* Co₃Ni(111) slab (Pm3̄m), 6.0 Å film: MEAM (force field) surface energy γ 1.79 J m⁻²
* CoSn₄(100) slab (P4/nbm), 12.4 Å film: DFT-r2SCAN surface energy γ 0.81 J m⁻²
* Rh2Si (Pnma), (100) surface, 5.4 Å film: DFT-PBEsol surface energy γ 2.57 J m⁻²
* GaAl₄N₅(001) slab (Immm), 21.7 Å film: LAK (remark: doubtful: it includes the strain energy of another functional's geometry) surface energy γ 3.30 J m⁻²